Simulation summary

Task: estimate the DFT-r2SCAN result for an O atom (bonded to 2 In and 1 Zn at 1.90 to 2.09 Å) in amorphous InGaZnO4 with a low mass density of 4.75 g cm⁻³ (quenched, defect-free, sample ID 7) (remark: such values missed their lab check; a learned potential made the glass).
Answer: ¹⁷O quadrupole coupling C_Q (eQV_zz/h) 4.85 MHz and asymmetry η_Q of the quadrupole coupling tensor 0.04